- CuGaBr₄ [I4̄], Sn incorporated on the Ga sublattice, 12.5% Sn doping: DFT-r2SCAN net spin moment of the cell 1 μB, largest spin moment on one atom 0.159 μB
- SnGeSi2O8 [P2/m], neutral Ge vacancy, 48-atom cell: DFT-PBEsol (remark: doubtful: the moment doesn't fit the electron count, so bands are partly filled on this k-mesh) net spin moment of the cell 3.441 μB, largest spin moment on one atom 0.366 μB
- zinc-blende HgSe, Co incorporated on the Hg sublattice, 12.5% Co doping: DFT-PBEsol (remark: doubtful: the moment doesn't fit the electron count, so bands are partly filled on this k-mesh) net spin moment of the cell 2.6 μB, largest spin moment on one atom 2.036 μB
- Ni₄ZnO₈ [R3̄m], Ir incorporated on the Ni sublattice (site 1 of 2), 1/8 substitution: DFT-r2SCAN (remark: not the ground state; doubtful) net spin moment of the cell 2.985 μB, largest spin moment on one atom 1.675 μB
- mazorite (Ba₃P₂O₈), Sc incorporated on the Ba sublattice (6-fold site), 16.7% Sc doping: DFT-PBEsol net spin moment of the cell 1 μB
- Fr₃IrF₆ [Fm3̄m], neutral missing F atom, simulation box of 30 atoms: EV93 net spin moment of the cell 1.064 μB
- LiTaIrAl [F4̄3m], neutral missing Ir atom, simulation box of 32 atoms: DFT-r2SCAN net spin moment of the cell 0.998 μB, largest spin moment on one atom 0.113 μB
- ordered MoVSe₃.₅Te₀.₅ [Cm], neutral H at an interstitial site, simulation box of 24 atoms: DFT-HSE06 net spin moment of the cell 3 μB, largest spin moment on one atom 1.288 μB
- P₂WO₈, Si incorporated on the P sublattice in a sheet, 1/6 substitution: HLE17 net spin moment of the cell 1 μB, largest spin moment on one atom 0.697 μB
- GaF₃ [Cmcm], neutral missing F atom (site 4 of 4), simulation box of 24 atoms: OFR2 net spin moment of the cell 1 μB, largest spin moment on one atom 0.340 μB
- double perovskite Sr₂AlTaO₆, Rh incorporated on the Ta sublattice, 1/4 substitution: TASK net spin moment of the cell 1.998 μB, largest spin moment on one atom 1.089 μB
- NaBi₂TaO₆ [R3], neutral Ta-on-Na antisite, simulation box of 40 atoms: OFR2 net spin moment of the cell 2 μB, largest spin moment on one atom 0.758 μB